First-principles data

GGA-PBEsol predicts that the Y$_{\mathrm{Zn}}^{0}$ defect in Y$_{3}$ZnGa$_{2}$ [P$\bar{3}$m1] (36 atoms per supercell) has a near-Fermi-level density of states (DOS, window half-width ≈ 0.4 eV) of 0.731 states/eV per atom.
r²SCAN gives YRuIrSi$_{2}$ [I$\bar{4}$m2] a near-Fermi-level density of states (DOS, window half-width ≈ 0.4 eV) of 0.325 states/eV per atom.
GGA-PBEsol gives the Sc$_{\mathrm{Yb}}$ defect in YbNiAl [P31m] (1 out of 9) (remark: doubtful) a near-Fermi-level density of states (DOS, window half-width ≈ 0.4 eV) of 0.617 states/eV per atom.
GGA-PBEsol predicts that the P$_{\mathrm{N}}$ defect (4-fold site) in Hf$_{4}$N$_{5}$ [I4/m] (1 out of 20) has a near-Fermi-level density of states (DOS, window half-width ≈ 0.4 eV) of 0.186 states/eV per atom.
rev-vdW-DF2 predicts that Ir$_{5}$Rh$_{3}$ [Cmmm] has a near-Fermi-level density of states (DOS, window half-width ≈ 0.4 eV) of 1.079 states/eV per atom.
GGA-PBEsol gives Ga substituting for Cu (site 3 of 3) in AgCu3Zn4 [P4/mmm] (1 in 12) a near-Fermi-level density of states (DOS, window half-width ≈ 0.4 eV) of 0.253 states/eV per atom.
r²SCAN gives the Ni$_{\mathrm{Pd}}$ defect (site 2 of 4) in WPd$_{9}$Zn$_{2}$ [P4/mmm] (1 out of 36) a near-Fermi-level density of states (DOS, window half-width ≈ 0.4 eV) of 0.602 states/eV per atom, a spin polarization near E$_{F}$ of -6.41 % and a largest local magnetic moment (spin contribution) of 1.153 μ_B.
vdW-DF-C09 gives Sb substituting for Ag in Zr2AgSe4 [I41/amd] (1 in 4) a near-Fermi-level density of states (DOS, window half-width ≈ 0.4 eV) of 0.580 states/eV per atom.
GGA-PBEsol predicts that Mg substituting for Si in Co2FeSi [Fm-3m] (1 in 8) (remark: doubtful: two programs disagree under PBEsol) has a near-Fermi-level density of states (DOS, window half-width ≈ 0.4 eV) of 0.974 states/eV per atom.
AM05 predicts that FeCoNi$_{8}$ [P4/m] has a near-Fermi-level density of states (DOS, window half-width ≈ 0.4 eV) of 1.264 states/eV per atom, a spin polarization near E$_{F}$ of -61.81 % and a largest local magnetic moment (spin contribution) of 2.720 μ_B.
GGA-PBEsol gives the Pd$_{\mathrm{i}}^{0}$ defect in BaPdBiSb [P2$_{1}$/m] (32 atoms per supercell) a near-Fermi-level density of states (DOS, window half-width ≈ 0.4 eV) of 0.401 states/eV per atom.
r²SCAN gives Hf$_{2}$Ge [P$\bar{6}$2m] a near-Fermi-level density of states (DOS, window half-width ≈ 0.4 eV) of 0.454 states/eV per atom.
r²SCAN gives the Va$_{\mathrm{Si}}^{0}$ defect in PdAl$_{4}$Si [I4$_{1}$/amd] (48 atoms per supercell) a near-Fermi-level density of states (DOS, window half-width ≈ 0.4 eV) of 0.264 states/eV per atom.
r²SCAN predicts that MnPt5 [C2/m] (remark: not the ground state) has a near-Fermi-level density of states (DOS, window half-width ≈ 0.4 eV) of 0.976 states/eV per atom, a spin polarization near E$_{F}$ of 15.17 %, a Hill-averaged shear modulus G$_{H}$ of 73.59 GPa, a Hill-averaged Young's modulus of 200.0 GPa, a largest local magnetic moment (spin contribution) of 4.184 μ_B and a polycrystalline Poisson's ratio ν (Hill average) of 0.359.
HSE gives a neutral Y-on-Rh antisite (site 2 of 3) in La2YRh4Sb3 [P-4m2] (30-atom cell) a near-Fermi-level density of states (DOS, window half-width ≈ 0.4 eV) of 0.418 states/eV per atom.
HSE predicts that Au$_{4}$AgCu$_{2}$Sn$_{5}$ [P3m1] has a near-Fermi-level density of states (DOS, window half-width ≈ 0.4 eV) of 0.323 states/eV per atom.
BEEF-vdW predicts that La$_{4}$Ni$_{3}$O$_{8}$ [I4/mmm] has a near-Fermi-level density of states (DOS, window half-width ≈ 0.4 eV) of 0.280 states/eV per atom.
HSE gives the Ni$_{\mathrm{Pd}}$ defect in Mg$_{5}$Pd [P31m] (1 out of 12) a near-Fermi-level density of states (DOS, window half-width ≈ 0.4 eV) of 0.333 states/eV per atom.
HSEsol gives the Nb$_{\mathrm{Ta}}$ defect in Ta$_{2}$PdSe$_{6}$ [C2/m] (1 out of 6) a near-Fermi-level density of states (DOS, window half-width ≈ 0.4 eV) of 0.112 states/eV per atom.
HSE gives the Ni$_{\mathrm{Rh}}$ defect (next to 4 Rh, 8 Ti and 2 V) in Ti$_{6}$VRh$_{5}$ [C2/m] (1 out of 15) (remark: doubtful: the cell isn't fully relaxed) a near-Fermi-level density of states (DOS, window half-width ≈ 0.4 eV) of 0.501 states/eV per atom.
LDA gives a neutral He interstitial in Ti2VB2 [P4/mbm] (30-atom cell) a near-Fermi-level density of states (DOS, window half-width ≈ 0.4 eV) of 0.811 states/eV per atom.
SCAN gives the Pt$_{\mathrm{Pd}}$ defect (9-fold site) in pašavaite (Pd$_{3}$Pb$_{2}$Te$_{2}$) (1 out of 12) a near-Fermi-level density of states (DOS, window half-width ≈ 0.4 eV) of 0.306 states/eV per atom.
optPBE-vdW gives Co4Cu7Al [Cm] a near-Fermi-level density of states (DOS, window half-width ≈ 0.4 eV) of 0.821 states/eV per atom, a spin polarization near E$_{F}$ of -50.91 % and a largest local magnetic moment (spin contribution) of 1.307 μ_B.
GGA-PBEsol gives Ru$_{3}$RhPt [P3m1] a near-Fermi-level density of states (DOS, window half-width ≈ 0.4 eV) of 1.067 states/eV per atom.
r2SCAN+SOC predicts that Cd substituting for Cu (site 1 of 3) in Pt3Cu5 [Cmmm] (1 in 20) has a near-Fermi-level density of states (DOS, window half-width ≈ 0.4 eV) of 0.609 states/eV per atom.
optB88-vdW gives PtAu$_{7}$ [Fm$\bar{3}$m] a near-Fermi-level density of states (DOS, window half-width ≈ 0.4 eV) of 0.290 states/eV per atom.
vdW-DF3-opt2 predicts that the Va$_{\mathrm{Ir}}^{0}$ defect in CrIr$_{2}$Zn [P4/mmm] (32 atoms per supercell) has a near-Fermi-level density of states (DOS, window half-width ≈ 0.4 eV) of 0.772 states/eV per atom.
r2SCAN+rVV10 predicts that the As$_{\mathrm{S}}$ defect (site 2 of 3) in NbW$_{2}$S$_{3}$Te$_{3}$ [Cm] (1 out of 9) has a near-Fermi-level density of states (DOS, window half-width ≈ 0.4 eV) of 0.320 states/eV per atom.
HSE predicts that the O$_{\mathrm{i}}^{0}$ defect in Ta$_{4}$CuGa [P4/mcc] (24 atoms per supercell) has a near-Fermi-level density of states (DOS, window half-width ≈ 0.4 eV) of 0.481 states/eV per atom.
HSE predicts that the Va$_{\mathrm{Ba}}^{0}$ defect in Ba$_{2}$CaTaO$_{6}$ [C2/m] (30 atoms per supercell) has a near-Fermi-level density of states (DOS, window half-width ≈ 0.4 eV) of 0.600 states/eV per atom.
LDA (VWN) gives the Ni$_{\mathrm{Pt}}$ defect (next to 2 Cu and 10 Pt) in Pt$_{8}$Cu [I4/mmm] (dopant: Ni, 12.5%) a near-Fermi-level density of states (DOS, window half-width ≈ 0.4 eV) of 1.437 states/eV per atom and a largest local magnetic moment (spin contribution) of 0.000 μ_B.
HSE12 gives the W$_{\mathrm{Zr}}$ defect in ZrRuRhGa [F$\bar{4}$3m] (1 out of 8) a near-Fermi-level density of states (DOS, window half-width ≈ 0.4 eV) of 0.271 states/eV per atom.